Computed values

When 211 MAX phase vanadium aluminum carbide is calculated with AM05 (remark: the same as without the splitting, since it is a metal in AM05), the maximum phonon frequency at Γ with the non-analytical term correction is 728 cm^-1. Measurements on SrSe (Fm-3m) find a zone-centre LO phonon of 201 cm⁻¹. When rock-salt SrSe (space group Fm-3m) is calculated with BLYP, the maximum phonon frequency at Γ with the non-analytical term correction is 188 cm^-1 and the LO phonon frequency at Γ is 188 cm^-1.